{"compound": "TiO2 (110) (rutile type) with a Ta (110) overlayer", "method": "r2SCAN+rVV10", "interfacial separation [Å]": 1.32}
{"compound": "Ir(001) on SnO2(100) (rutile structure)", "method": "r2SCAN+rVV10", "interfacial separation [Å]": 1.58}
{"compound": "Pt(111) on La2O3(0001) (A-type sesquioxide structure)", "method": "r2SCAN+rVV10", "interfacial separation [Å]": 2.08}
{"compound": "TiO2 (110) (rutile type) with a Cr (110) overlayer", "method": "r2SCAN+rVV10", "interfacial separation [Å]": 1.20}
{"compound": "lithium niobate-type LiTaO3 (10−10) with a Ta (110) overlayer", "method": "r2SCAN+rVV10", "interfacial separation [Å]": 1.29}
{"compound": "rock salt-type LiF (001) with a Mo (110) overlayer", "method": "r2SCAN+rVV10", "interfacial separation [Å]": 2.67}
{"compound": "Ca-terminated orthorhombic perovskite-type CaZrO3 (010) with an Ir (001) overlayer", "method": "r2SCAN+rVV10", "interfacial separation [Å]": 2.20}
{"compound": "ZrO2 (110) (polar orthorhombic hafnia type) with a Nb (110) overlayer", "method": "r2SCAN+rVV10", "interfacial separation [Å]": 1.51}
{"compound": "orthorhombic perovskite-type CaTiO3 (100) with a W (110) overlayer", "method": "r2SCAN+rVV10", "interfacial separation [Å]": 1.44}
{"compound": "In2O3 (01−12) (corundum type) with an Au (111) overlayer", "method": "r2SCAN+rVV10", "interfacial separation [Å]": 2.27}
{"compound": "orthorhombic perovskite-type LaScO3 (100) with a Ti (0001) overlayer", "method": "r2SCAN+rVV10", "interfacial separation [Å]": 1.23}
{"compound": "Ta(110) on Ta2O5(111) (B-type pentoxide structure)", "method": "r2SCAN+rVV10", "interfacial separation [Å]": 1.31}
{"compound": "wurtzite-type BeO (10−10) with a V (110) overlayer", "method": "r2SCAN+rVV10", "interfacial separation [Å]": 2.09}
{"compound": "Ca-terminated orthorhombic perovskite-type CaSnO3 (010) with a Pt (111) overlayer", "method": "r2SCAN+rVV10", "interfacial separation [Å]": 2.39}
{"compound": "Fe(110) on N-ended TaN(10−12) (tungsten carbide structure)", "method": "r2SCAN+rVV10", "interfacial separation [Å]": 1.40}
{"compound": "X2 oxyorthosilicate-type Y2SiO5 (−111) with a Pd (001) overlayer", "method": "r2SCAN+rVV10", "interfacial separation [Å]": 1.66}
{"compound": "GeO2 (110) (rutile type) with an Ir (001) overlayer", "method": "r2SCAN+rVV10", "interfacial separation [Å]": 1.78}
{"compound": "Al2O3 (01−12) (corundum type) with a V (110) overlayer", "method": "r2SCAN+rVV10", "interfacial separation [Å]": 1.85}
{"compound": "K2NiF4-type Sr2TiO4 (001) with a Nb (110) overlayer", "method": "r2SCAN+rVV10", "interfacial separation [Å]": 2.39}
{"compound": "Sb(0001) on MgO(001) (rock salt structure)", "method": "r2SCAN+rVV10", "interfacial separation [Å]": 3.34}
{"compound": "β-YF3-type YF3 (001) with a Zr (0001) overlayer", "method": "r2SCAN+rVV10", "interfacial separation [Å]": 1.83}
{"compound": "zircon-type ZrSiO4 (100) with a Ni (001) overlayer", "method": "r2SCAN+rVV10", "interfacial separation [Å]": 1.64}
{"compound": "rutile-type MgF2 (101) with a Fe (110) overlayer", "method": "r2SCAN+rVV10", "interfacial separation [Å]": 2.14}
{"compound": "Ni(111) on ZrO2(001) (tetragonal zirconia structure)", "method": "r2SCAN+rVV10", "interfacial separation [Å]": 1.68}